Computed values

antipolar orthorhombic (Pbca) HfO2 with S on 1.56% of the anion sites, unstrained Hf32O63S supercell; r2SCAN meta-GGA (remark: not checked against measurements); min(a_pc, b_pc, c_pc) 5.025 Å; median of the three pseudocubic lattice parameters 5.072 Å; longest edge of the pseudocubic cell 5.248 Å
Ce-doped antipolar orthorhombic Pbca ZrO2 with 12.5% of the cation sites occupied by Ce, in-plane lattice fixed to the polar phase's (111) plane at -2% biaxial strain, most stable orientation of this phase, one Zr28Ce4O64 special quasirandom structure; DFT (PBEsol) (remark: not checked against measurements); min(a_pc, b_pc, c_pc) 5.055 Å; median of the three pseudocubic lattice parameters 5.100 Å; longest edge of the pseudocubic cell 5.239 Å
tetragonal (P42/nmc) HfO2 with Al on 9.38% of the cation sites and V on 9.38% of the cation sites, stress-free, one quasi-random Hf26Al3V3O64 cell; DFT-LDA (remark: not checked against measurements; the tetragonal cell is distorted, and is tetragonal only on average); min(a_pc, b_pc, c_pc) 4.961 Å; median of the three pseudocubic lattice parameters 4.974 Å; longest edge of the pseudocubic cell 5.165 Å
polar orthorhombic (Pca21) ZrO2 with Zn on 3.12% of the cation sites and compensating vacancies on 1.56% of the O sites, clamped to the polar phase's (001) plane at -2% biaxial strain, in its own lowest orientation, one quasi-random Zr31ZnO63 cell; r2SCAN meta-GGA (remark: not checked against measurements); min(a_pc, b_pc, c_pc) 4.968 Å; median of the three pseudocubic lattice parameters 5.174 Å; longest edge of the pseudocubic cell 5.302 Å